First-principles data

## TiMoN (I41md), -1.2% uniaxial strain along [100]
DFT (PBE) results
density of states within about 0.2 eV of the Fermi level: 0.829 states/eV per atom
energy relative to the unstrained cell: 1.319 meV/atom
uniaxial stress, positive in tension: -2.565 GPa

## AlGa2InSb4 (Cm, #8)
PET-OMAD-S (machine-learned potential) results
volume: 30.1 Å³/atom

## TiCdPAs (R3m, #160), (0001)-plane biaxial strain: -1%
DFT (PBEsol) results
lattice constant a: 4.155 Å
lattice constant c: 19.23 Å
density: 4.613 g/cm³
mean distance to the nearest neighbour: 2.385 Å
shortest distance from As to its first shell of neighbours: 2.504 Å
longest distance from As to its first shell of neighbours: 2.702 Å

## In3GaSe3S, sheet, -0.75% biaxial strain in its plane
HSE06@PBE results
ionization potential: 6.51 eV

## PbBa (Cmcm, #63), (001)-plane biaxial strain: -0.8%
MACE-MPA-0 (machine-learned potential) results
energy relative to the unstrained cell: 0.852 meV/atom
mean in-plane stress, positive in tension: -0.406 GPa

## ordered In0.5Ga0.5As (P3m1, #156)
PET-MAD-S 1.6 (machine-learned potential) results
volume: 25.7 Å³/atom

## LiOH (R3m, #160), -4.5% [0001] uniaxial strain
DFT (PBEsol) results
lattice constant a: 3.429 Å
lattice constant c: 6.430 Å
density: 1.823 g/cm³
mean distance to the nearest neighbour: 1.287 Å
mean transverse strain: 0.719 %
experiment: unstrained LiOH (P4/nmm): density 1.4 g/cm³

## ordered Ta0.25Nb0.75N (P-6m2, #187)
PET-OMAD-S (machine-learned potential) results
remark: without LO-TO splitting
highest zone-center phonon: 597 cm-1